KBeScS3 in Cmcm, #63 was studied in r²SCAN + spin-orbit coupling, where its spin splitting ΔEVB equals 0.00 meV, its valence-band linear Rashba/Dresselhaus spin-splitting coefficient equals 0.00 eV Å, its spin-orbit-induced spin splitting in the conduction band equals 0.00 meV and its SOC-induced spin-splitting parameter α (conduction band) equals 0.00 eV Å.
Within r²SCAN+rVV10, TlCl4 in C2/m, #12 is found to have a computed direct band gap with SOC of 2.21 eV.
Within DFT-r2SCAN, Ba2Am(BO3)2 in C2/m, #12 is found to have an avg. Bader vol. (Ba) of 23.6 Å3, an avg. Bader vol. (Am) of 20.3 Å3, an avg. Bader vol. (B) of 1.7 Å3 and an avg. Bader vol. (O) of 15.3 Å3.
Nb2RhIr in P4/mmm, #123 was studied in DFT-r2SCAN, where its Re(ε) at 633 nm equals 9.2 and its imaginary relative permittivity (2nk) at 633 nm equals 31.
YTi2Fe9 in R-3m, #166 was studied in DFT-r2SCAN, where its elastic stiffness constant C11 equals 257 GPa, its elastic stiffness constant C12 equals 77.7 GPa, its elastic stiffness constant C13 equals 79.6 GPa, its elastic stiffness constant C33 equals 279 GPa, its elastic stiffness constant C44 equals 77.5 GPa and its elastic stiffness constant C14 equals 10.6 GPa.
Within DFT-r2SCAN, YCo in Pnma, #62 is found to have a D(EF) of 0.57 per eV per atom.
Within DFT-r2SCAN, NiCu in Cmmm, #65 is found to have a reflectance at a wavelength of 450 nm of 59 %, a reflectance at a wavelength of 550 nm of 64 %, a reflectance at a wavelength of 633 nm of 67 % and a reflectance at a wavelength of 650 nm of 67 %.
Within r²SCAN+rVV10, C24H26N4O14 in P-1, #2 is found to have a mean Bader effective charge QB of C of 0.40 e, a mean Bader effective charge QB of H of 0.26 e, a mean Bader effective charge QB of O of -1.03 e and a mean Bader effective charge QB of N of -0.47 e.
Within r²SCAN+rVV10 shifted to the HSE06 gap, C16H22La2O14P4 in P-1 is found to have a direct absorption edge (α = 1 μm⁻¹) of 4.93 eV, a computed absorption onset energy minus bandgap of 0.01 eV, a direct absorption edge (α = 10 μm⁻¹) of 5.19 eV, a direct-transition absorption coefficient α(589 nm) of 0.00 per μm and a theoretical maximum power conversion efficiency of a 0.5 μm thick solar cell from direct absorption of 0.0 %.
Within DFT-r2SCAN, La2ScInO in P4/mmm, #123 is found to have an unscreened Drude plasma energy of 2.69 eV, a lowest volume plasmon energy Ep of 12.30 eV, a Q_LSP (−ε′/ε″) at 633 nm of 0.05, a solar absorptivity of the opaque material of 44 %, a luminous transmittance of a 10 nm thick film of 28 % and a width of the photon-energy range with hyperbolic dispersion of 0.00 eV.
Ca2LaPt2 in P21/m, #11 was studied in DFT-r2SCAN, where its G-modulus equals 20.6 GPa, its Young modulus equals 54.8 GPa, its Poisson's ratio ν equals 0.33, its calculated density equals 7.26 g/cm3, its bulk modulus (K) equals 53.5 GPa and its universal anisotropy equals 0.50.
Mo3Mn8Ru in P3m1, #156 was studied in DFT-r2SCAN, where its mean Bader effective charge QB of Mo equals 0.22 e, its mean Bader effective charge QB of Mn equals 0.01 e and its mean Bader effective charge QB of Ru equals -0.70 e.